Compound & Space group & Case & Functional & Remark & Substitution energy E_sub [eV] \\
\hline
TaWS4 & P-6m2 & Sb substituting for S (next to 3 W), 1 in 16 & r2SCAN+rVV10 & doubtful: it includes the strain energy of another functional's geometry & 2.82 \\
Ge5Si3 & P3m1 & P substituting for Si (site 3 of 3), 1 in 12 & SevenNet-0 (machine-learned potential) & - & 0.07 \\
MoPt₂Si₃ & No. 26 & Sb_Si defect (next to 1 Mo, 5 Pt and 2 Si), 1 in 12 & r2SCAN+SOC & doubtful: it includes the strain energy of another functional's geometry & 1.66 \\
WMoSeSTe₂ & No. 156 & As_Se defect, 1 in 4 & LDA & doubtful: it includes the strain energy of another functional's geometry & 1.30 \\